DFT results

Q: What does vdW-DF2 give for WIr2Ni [I4/mmm] (remark: without LO-TO splitting)?
A: The maximum zone-center phonon frequency (no LO-TO splitting) is 200 cm^-1.

Task: estimate the G0W0+BSE result for strontium titanium tin oxide (Sr$_3$Ti$_2$SnO$_9$) [P-3m1].
Answer: binding energy E$_b$ of the lowest-energy direct exciton 0.587 eV, E$_{opt}$ (first bright exciton) 4.060 eV and n$_{BSE}$(589 nm) 2.273

Task: estimate the GGA-PBEsol result for triclinic RbCdSbBr3Cl3 [P1, #1] (remark: without LO-TO splitting).
Answer: maximum zone-center phonon frequency (no LO-TO splitting) 226 cm^-1

Q: What does RPA@PBEsol give for CaZrCo2 [P4/mmm] (remark: doubtful: it includes the strain energy of another functional's geometry)?
A: The enthalpy of formation is 0.05 eV/atom.